Calculated properties

r²SCAN predicts that monoclinic VTa2C3 [C2/m, No. 12] has a crystallographic density Dx of 11.79 g/cm^3, a signed distance to the hull of all other phases (positive above) of 45 meV atom⁻¹, an E_coh of 7.85 eV per atom and an electronic density of states at the Fermi level N(EF) of 0.31 per eV per atom.
r2SCAN+U+rVV10 predicts that trigonal TaCo2AsO6 [P-3, No. 147] has a crystallographic density Dx of 6.44 g/cm^3.
r2SCAN+rVV10 gives K2Pt2Zn3C6 [P-3m1] a crystallographic density Dx of 5.64 g/cm^3, a signed distance to the hull of all other phases (positive above) of 101 meV atom⁻¹, an E_coh of 5.17 eV per atom and an electronic density of states at the Fermi level N(EF) of 0.37 per eV per atom.
r²SCAN gives orthorhombic NpNaO3 [Pnma, No. 62] a crystallographic density Dx of 7.30 g/cm^3 and an E_coh of 5.73 eV per atom.
r²SCAN predicts that triclinic ordered CdGe0.5Si0.5As0.5P1.5 [P1, No. 1] has a crystallographic density Dx of 4.55 g/cm^3, a signed distance to the hull of all other phases (positive above) of 11 meV atom⁻¹ and an E_coh of 3.18 eV per atom.
r²SCAN predicts that Ni2RuW3O12 [Cmm2] has a crystallographic density Dx of 8.30 g/cm^3, a signed distance to the hull of all other phases (positive above) of 116 meV atom⁻¹, an E_coh of 5.91 eV per atom and an electronic density of states at the Fermi level N(EF) of 0.08 per eV per atom.
r²SCAN predicts that hexagonal PbHf4O2 [P6_3/mmc, No. 194] has a crystallographic density Dx of 13.71 g/cm^3, a signed distance to the hull of all other phases (positive above) of 258 meV atom⁻¹, an E_coh of 6.29 eV per atom and an electronic density of states at the Fermi level N(EF) of 0.26 per eV per atom.
r²SCAN gives Co2Zn [P21/m] a crystallographic density Dx of 8.75 g/cm^3, an E_coh of 3.60 eV per atom and an electronic density of states at the Fermi level N(EF) of 0.647 per eV per atom.
r²SCAN predicts that orthorhombic Au4Pt7Ti3 [Cmmm, No. 65] has a crystallographic density Dx of 17.30 g/cm^3, a signed distance to the hull of all other phases (positive above) of 41 meV atom⁻¹, an E_coh of 5.47 eV per atom and an electronic density of states at the Fermi level N(EF) of 0.33 per eV per atom.
r²SCAN gives orthorhombic AgLa6Sb5 [Cmcm, No. 63] a crystallographic density Dx of 6.20 g/cm^3, a signed distance to the hull of all other phases (positive above) of 27 meV atom⁻¹, an E_coh of 4.56 eV per atom and an electronic density of states at the Fermi level N(EF) of 0.33 per eV per atom.
r²SCAN predicts that rhombohedral Ti9Pt2N8 [R-3m, No. 166] has a crystallographic density Dx of 7.78 g/cm^3, a signed distance to the hull of all other phases (positive above) of 43 meV atom⁻¹, an E_coh of 6.58 eV per atom and an electronic density of states at the Fermi level N(EF) of 0.50 per eV per atom.
r2SCAN+U predicts that tetragonal CrMg30CaO32 [P4/mmm, No. 123] has a crystallographic density Dx of 3.64 g/cm^3 and a signed distance to the hull of all other phases (positive above) of 35 meV atom⁻¹.
optB86b-vdW gives tetragonal BiLaOSe2 [P4/nmm, No. 129] a crystallographic density Dx of 6.93 g/cm^3 and a signed distance to the hull of all other phases (positive above) of 7 meV atom⁻¹.
r2SCAN+U gives rhombohedral TiGeO3 [R-3, No. 148] a crystallographic density Dx of 3.84 g/cm^3 and a signed distance to the hull of all other phases (positive above) of 98 meV atom⁻¹.
r²SCAN gives triclinic Nb6AlSc4CoO24 [P-1, No. 2] a crystallographic density Dx of 5.01 g/cm^3 and an E_coh of 6.74 eV per atom.
r2SCAN+rVV10 predicts that cubic Ca15GeSe6S10 [Im-3m, No. 229] has a crystallographic density Dx of 3.21 g/cm^3, a signed distance to the hull of all other phases (positive above) of 22 meV atom⁻¹ and an E_coh of 4.91 eV per atom.
r²SCAN predicts that hexagonal Ni9Fe3Mg2P7 [P-6, No. 174] has a crystallographic density Dx of 6.50 g/cm^3, a signed distance to the hull of all other phases (positive above) of 2 meV atom⁻¹, an E_coh of 4.49 eV per atom and an electronic density of states at the Fermi level N(EF) of 0.40 per eV per atom.
r2SCAN+U gives Ba16LaCu7TaTe7O48 [P4/mmm] a crystallographic density Dx of 6.85 g/cm^3 and a signed distance to the hull of all other phases (positive above) of 29 meV atom⁻¹.
r²SCAN gives cubic IrLa2 [Fm-3m, No. 225] a crystallographic density Dx of 8.78 g/cm^3, an E_coh of 5.63 eV per atom and an electronic density of states at the Fermi level N(EF) of 0.813 per eV per atom.
r2SCAN+rVV10 gives trigonal Au2CaTe2 [P-3m1, No. 164] a crystallographic density Dx of 8.13 g/cm^3, an E_coh of 3.61 eV per atom and an electronic density of states at the Fermi level N(EF) of 0.026 per eV per atom.
r2SCAN+U predicts that rhombohedral CaFeSnSb2P6O24 [R3, No. 146] has a crystallographic density Dx of 3.77 g/cm^3 and a signed distance to the hull of all other phases (positive above) of 17 meV atom⁻¹.
r²SCAN gives cubic YHO [F-43m, No. 216] a crystallographic density Dx of 4.79 g/cm^3, a signed distance to the hull of all other phases (positive above) of -33 meV atom⁻¹ and an E_coh of 5.60 eV per atom.
r²SCAN gives skutterudite Co2Ge3S3 [R-3] a crystallographic density Dx of 5.60 g/cm^3, a signed distance to the hull of all other phases (positive above) of -73 meV atom⁻¹ and an E_coh of 4.14 eV per atom. In the lab, Co2Ge3S3 (R3) shows a density of 5.54 g/cm³ (directly measured density).
r2SCAN+rVV10 predicts that tetragonal Bi2SnIn4Te [P-42m, No. 111] has a crystallographic density Dx of 6.32 g/cm^3, a signed distance to the hull of all other phases (positive above) of 24 meV atom⁻¹, an E_coh of 2.81 eV per atom and an electronic density of states at the Fermi level N(EF) of 0.01 per eV per atom.
r²SCAN gives triclinic Al2Ni3 [P-1, No. 2] a crystallographic density Dx of 6.67 g/cm^3, a signed distance to the hull of all other phases (positive above) of 48 meV atom⁻¹, an E_coh of 4.76 eV per atom and an electronic density of states at the Fermi level N(EF) of 0.54 per eV per atom.
r²SCAN gives tetragonal ZrHf2Si2 [P4/mbm, No. 127] a crystallographic density Dx of 9.21 g/cm^3, a signed distance to the hull of all other phases (positive above) of 23 meV atom⁻¹, an E_coh of 6.40 eV per atom and an electronic density of states at the Fermi level N(EF) of 0.68 per eV per atom.
r2SCAN+rVV10 gives tetragonal Hg2Ba9Te9 [I4/mmm, No. 139] a crystallographic density Dx of 5.59 g/cm^3, a signed distance to the hull of all other phases (positive above) of 35 meV atom⁻¹ and an E_coh of 4.05 eV per atom.
PBEsol predicts that BaSc7Sb4S4 [Pmmm] has a crystallographic density Dx of 5.00 g/cm^3, a signed distance to the hull of all other phases (positive above) of 91 meV atom⁻¹ and an electronic density of states at the Fermi level N(EF) of 0.37 per eV per atom.
r²SCAN gives monoclinic BaGe4O9 [C2, No. 5] a crystallographic density Dx of 5.20 g/cm^3, a signed distance to the hull of all other phases (positive above) of 25 meV atom⁻¹ and an E_coh of 5.15 eV per atom. In experiments on BaGe4O9 (hexagonal), the density is 5.09 g/cm³.
r²SCAN predicts that monoclinic Hf5GaLa3Se3S10 [C2/m, No. 12] has a crystallographic density Dx of 6.17 g/cm^3, a signed distance to the hull of all other phases (positive above) of 37 meV atom⁻¹, an E_coh of 5.69 eV per atom and an electronic density of states at the Fermi level N(EF) of 0.28 per eV per atom.
r2SCAN+rVV10 predicts that Sr3P2H4 [R-3m] has a crystallographic density Dx of 3.07 g/cm^3.
r²SCAN predicts that trigonal GeAs [P-3m1, No. 164] has a crystallographic density Dx of 5.47 g/cm^3, a signed distance to the hull of all other phases (positive above) of 128 meV atom⁻¹, an E_coh of 3.31 eV per atom and an electronic density of states at the Fermi level N(EF) of 0.06 per eV per atom. In the lab, GeAs (tetragonal high-pressure phase (distorted NaCl), quenched, I4mm) shows a density of 6.1 g/cm³ (X-ray density).